Calculated properties

compound; symmetry; case; method; remark; A_iso(¹¹⁵In) [MHz]; axial hyperfine parameter b for indium-115 (with A∥ = a + 2b) [MHz]
bixbyite In2O3; Ia-3; Zr on In's site next to a vacancy of In, charge -1, spin 1/2, on the In site with 6 O at a mean 2.18 Å and the In site with 6 O at a mean 2.19 Å, about C1 symmetry, nucleus: In with 6 O at 2.06 to 2.30 Å, 2.3 Å from the atom with the most spin; DD-PBE0 on HSE06 geometries; "this charge is never the stable one; the isotropic part lacks core polarization"; -142; -1.93
zinc-blende InP; F-43m; antisite P on the In sublattice adjacent to antisite P on the In sublattice, charge +1, spin 1/2, about C1 symmetry, nucleus: In with 4 P at 2.54 to 2.61 Å, 6.35 Å from the atom with the most spin; PBEsol on HSE06 geometries; "this charge is never the stable one; the isotropic part lacks core polarization"; 109; 5.05